At the DFT-r2SCAN level, Ti3BiN [Cmcm] shows an elastic shear modulus of 55.4 GPa, an elastic modulus of 144 GPa, a Poisson ratio (ν) of 0.30, a D_calc of 7.60 g/cm³, a bulk modulus of 114 GPa and a universal anisotropy of 0.62.

According to r²SCAN+rVV10, PtSe2 (platinum selenide) [R-3m] has an elastic shear modulus of 24.1 GPa, an elastic modulus of 61.2 GPa, a Poisson ratio (ν) of 0.27, a D_calc of 8.89 g/cm³, a bulk modulus of 28.0 GPa and a universal anisotropy of 4.9. In the lab, PtSe2 (P-3m1) shows a density of 9.53 g/cm³.

At the DFT-r2SCAN level, the Mo-Rh compound MoRh7 [Fm-3m] shows an elastic shear modulus of 165 GPa, an elastic modulus of 416 GPa, a Poisson ratio (ν) of 0.26, a D_calc of 12.2 g/cm³, a bulk modulus of 287 GPa and a universal anisotropy of 0.30.

According to DFT-r2SCAN, Hf5Zr2N2 (hafnium zirconium nitride) [C2/m] has an elastic shear modulus of 60.3 GPa, an elastic modulus of 159 GPa, a Poisson ratio (ν) of 0.31, a D_calc of 11.2 g/cm³, a bulk modulus of 141 GPa and a universal anisotropy of 0.85.